Computed values

| Formula | Space group | Method | Cell volume per atom [Å3/atom] |
|---|---|---|---|
| Mn2Mg11O13 | P-1, triclinic | r2SCAN+U | 10 |
| CaSb2Te4 | R-3m | r²SCAN | 34 |
| CdZr4C3 | P63/mmc, hexagonal | r²SCAN | 16 |
| Li2Ga3SbO8 | R-3m | r²SCAN | 11 |